r2SCAN on HSE06 geometries run on α-Al₂O₃ (R3̄c), Ru_{Al} center, charge state 0, total spin 1/2, approximate point group C3 finished: combined contribution of all aluminum atoms to the net spin magnetisation = 0.01 electrons, combined contribution of all oxygen atoms to the net spin magnetisation = 0.18 electrons, combined contribution of all ruthenium atoms to the net spin magnetisation = 0.81 electrons
DD-PBE0 on HSE06 geometries run on tetragonal HfSiO₄ (I4₁/amd), Al_{Si}-V_{O}, q = 0, S = 1/2, approximate Cs symmetry finished: combined contribution of all aluminum atoms to the net spin magnetisation = 0.41 electrons, combined contribution of all hafnium atoms to the net spin magnetisation = 0.27 electrons, combined contribution of all oxygen atoms to the net spin magnetisation = 0.31 electrons, combined contribution of all silicon atoms to the net spin magnetisation = 0.01 electrons
PBEsol on HSE06 geometries run on 2H-AlN, Li_{Al}-O_{N}, q = 0, S = 1/2, approximate Cs symmetry finished: combined contribution of all aluminum atoms to the net spin magnetisation = 0.02 electrons, combined contribution of all lithium atoms to the net spin magnetisation = 0.02 electrons, combined contribution of all nitrogen atoms to the net spin magnetisation = 0.95 electrons, combined contribution of all oxygen atoms to the net spin magnetisation = 0.00 electrons
PBEsol on HSE06 geometries run on anatase TiO2 (I41/amd), Al on Ti's site next to F on O's site, charge +1, spin 1/2, about C1 symmetry (remark: a lower, rearranged state exists) finished: combined contribution of all aluminum atoms to the net spin magnetisation = -0.01 electrons, combined contribution of all fluorine atoms to the net spin magnetisation = 0.01 electrons, combined contribution of all oxygen atoms to the net spin magnetisation = 1.04 electrons, combined contribution of all titanium atoms to the net spin magnetisation = -0.05 electrons
DD-PBE0 on HSE06 geometries run on bixbyite In2O3 (Ia-3), Al on In's site next to Mo on In's site, charge +1, spin 1, on the In site with 6 O at a mean 2.18 Å and the In site with 6 O at a mean 2.19 Å, about C1 symmetry finished: combined contribution of all aluminum atoms to the net spin magnetisation = 0.01 electrons, combined contribution of all indium atoms to the net spin magnetisation = 0.06 electrons, combined contribution of all molybdenum atoms to the net spin magnetisation = 1.63 electrons, combined contribution of all oxygen atoms to the net spin magnetisation = 0.31 electrons